Calculated properties

ordered Si0.5Sn0.5 (P-6m2, no. 187) by DFT-r2SCAN (remark: doubtful) → effective mass of electrons 0.13 m₀